Computed values

(101)-oriented α-cristobalite SiO2 with 4.9 single surface silanol groups per square nanometer, etch step (*O)3Zr(OH) + HF(g) + H2O(g) → (*O)3ZrF + H2O(g) + H2O(g) (HF replacing OH, with H2O as the proton's relay; Zr in place of the reacting Si atom), 1.63 nm² cell by r2SCAN+rVV10 (remark: the saddle covers only a later part of the step; the saddle may be that of another motion; charges from the smooth valence density) -> transition-state Bader charge q of the reacting zirconium atom 2.67 e, transition-state Bader charge q of the reacting fluorine atom -0.74 e
hydroxylated m-ZrO2(-111), bridging OH coverage 4.5 nm⁻², reaction MoO2Cl2 → MoO2Cl* + Cl*, 1.33 nm² cell by r2SCAN+rVV10 (remark: other bonds change too) -> transition-state Bader charge of the reacting Zr atom 2.67 e, transition-state Bader charge of the reacting O atom -1.09 e, transition-state Bader charge of the reacting Mo atom 2.61 e, transition-state Bader charge of the reacting Cl atom -0.70 e
amorphous InGaZnO4 with an areal OH density of 6.9 groups/nm², reaction O-Zr(NMe2)3* + H2O → O-Zr(NMe2)2(OH)* + HNMe2 (co-reactant's ligand exchange; following O-H* + Zr(NMe2)4 → O-Zr(NMe2)3* + HNMe2; the grafted Zr is bonded to one O and one OH of the surface), 1.16 nm² cell by r2SCAN+rVV10 (remark: one patch of a glass that a learned potential made) -> transition-state Bader charge of the reacting Zr atom 2.54 e, transition-state Bader charge of the reacting N atom -1.26 e, transition-state Bader charge of the reacting O atom -1.24 e, transition-state Bader charge of the reacting H atom 0.56 e
β-Si3N4(0001) with 6.0 NH2 and 6.0 NH per nm², etch step (*N)2(*NH)ZrF + HF(g) → (*N)2ZrF2···*NH2 (HF adding across the Zr-N back bond (to *NH); Zr in place of the reacting Si atom; the site also has a dative bond to *NH), 1.50 nm² cell by r2SCAN+rVV10 (remark: charges from the smooth valence density) -> transition-state Bader charge q of the reacting zirconium atom 2.51 e, transition-state Bader charge q of the reacting nitrogen atom -1.80 e, transition-state Bader charge q of the reacting fluorine atom -0.79 e, transition-state Bader charge q of the reacting hydrogen atom 0.75 e
β-ZrF4(100) with one added ZrF4 unit, ligand transfer F* + SiCl2(CH3)2 → Cl* + SiFCl(CH3)2, which hands Cl to the added Zr atom (originally bonded to 6 F), 1.54 nm² cell by r2SCAN+rVV10 -> transition-state Bader charge of the reacting Zr atom 2.82 e, transition-state Bader charge of the reacting F atom -0.82 e, transition-state Bader charge of the reacting Si atom 2.94 e, transition-state Bader charge of the reacting Cl atom -0.63 e